First-principles data

- clean Ir(111) surface, band of the antisymmetric B-F stretch of F bonded to B (one mode per cell) at the reacting site before the step F* + BF2* → BF3 (earlier: BF3 dissociates at its bond to F), 1.0 nm² per periodic cell: r²SCAN+rVV10 (remark: such values missed their lab check in r2SCAN+rVV10) ω_harm 1289 1/cm
- unpassivated (110) face of rutile-structured TiO₂, ordered monolayer of the phosphonic acid C12H11O3P (R-PO(OH)2 → RPO3H* + H*, R = biphenyl-4-yl, H* on a surface anion), 2.61 molecules/nm², 1 per cell: rev-vdW-DF2 (remark: this kind of calculation missed its lab check; sensitive to the slab's thickness) monolayer height, measured from the uncoated surface's highest atom to the molecules' highest atom with H omitted 6.9 angstrom